When interstitial F at the Σ3 (112)[1-10] symmetric tilt grain boundary in fluorite CoSi2 (0.96 solute atoms/nm²) is calculated with RPBE (remark: not checked against measurements), the most-stable-site segregation energy, bulk CoSi2 same-site reference, negative when bound is -1.31 eV.